{"formula": "hydroxylated hexagonal La2O3(0001) surface at a coverage of 10.0 OH nm⁻²", "case": "Cl atom (in Cl3Hf; bonded to Hf) of the adsorbed product of the step O-H* + HfCl4 → O-HfCl3* + HCl, at a coverage of 0.83/nm²", "xc": "r²SCAN ΔSCF on r²SCAN+rVV10 geometries", "remark": "not checked against measurements; one of several forms of this termination; the surface is metastable, as it has a lower form; the product may have lower forms", "initial-state component of the Cl 2p3/2 binding energy shift with respect to Cl bound to Hf in gaseous HfCl4 [eV]": -3.21}
{"formula": "p(2×2) asymmetric-dimer reconstruction of clean Ge(100)", "case": "Cl atom (bonded to Mo) of intact adsorbed MoO2Cl2, at a coverage of 0.78/nm²", "xc": "r²SCAN ΔSCF on r²SCAN+rVV10 geometries", "remark": "not checked against measurements", "initial-state component of the Cl 2p3/2 binding energy shift with respect to Cl bound to Mo in gaseous MoO2Cl2 [eV]": -1.09}
{"formula": "clean Ir(111)", "case": "Cl atom (bonded to Si) of intact adsorbed SiCl4, at a coverage of 0.98/nm²", "xc": "r²SCAN ΔSCF on r²SCAN+rVV10 geometries", "remark": "not checked against measurements; at best metastable, as a reacted form is lower", "Cl 2p3/2 CLS in the initial-state approximation, relative to Cl bonded to Si in gas-phase SiCl4, after addition of the adsorbate-free slab's work function [eV]": -0.12}
{"formula": "NH2/NH3-terminated AlN(0001) (3:1, one adsorbate on each top Al atom)", "case": "Cl atom (bonded to Mo; one of 2 alike) of intact adsorbed MoO2Cl2, at a coverage of 1.00/nm²", "xc": "r²SCAN ΔSCF on r²SCAN+rVV10 geometries", "remark": "not checked against measurements; the slab has an unscreened polarization field", "initial-state component of the Cl 2p3/2 binding energy shift with respect to Cl bound to Mo in gaseous MoO2Cl2 [eV]": -2.29}
{"formula": "bare Ru(0001)", "case": "Cl atom (in ClGe; bonded to Ge) of reacted GeCl4 (split into ClGe (on Ru) and 3 × Cl (on Ru)), coverage 0.99 per nm²", "xc": "r²SCAN ΔSCF on r²SCAN+rVV10 geometries", "remark": "not checked against measurements; other products may be lower", "Cl 2p3/2 CLS in the initial-state approximation, relative to Cl bonded to Ge in gas-phase GeCl4, after addition of the adsorbate-free slab's work function [eV]": -0.68}